{"formula": "K₂CaSn₂S₄(100) slab", "sg": "C2/m", "case": "13.0 Å film", "xc": "HISS", "computed band gap Eg [eV]": 1.92}
{"formula": "HfPt₅Pb₂", "sg": "I4/mmm", "xc": "DFT (r2SCAN)", "computed band gap Eg [eV]": 0.00}
{"formula": "Ca2Ni2Zn", "sg": "Immm", "case": "(100) surface, 8.2 Å film", "xc": "hybrid DFT (HSE06)", "computed band gap Eg [eV]": 0.00}
{"formula": "NbRh8", "sg": "I4/mmm", "case": "(001) surface, 5.7 Å film", "xc": "hybrid DFT (HSE06)", "computed band gap Eg [eV]": 0.00}